First-principles data

| Compound | Space group | Case | Theory | Calculated smallest valence-to-conduction band gap at the same k-point [eV] |
|---|---|---|---|---|
| In2SeS | #187 | biaxial ε∥ = -1%, (0001) plane | PBE0@PBE | 2.138 |
| In5AlAs6 | #8 | - | PBE0 | 1.300 |
| HgC2Se2 | Pc | - | PBEsol+D3(BJ) | 2.026 |
| In2GaP3 | Cm | - | HSEsol | 1.358 |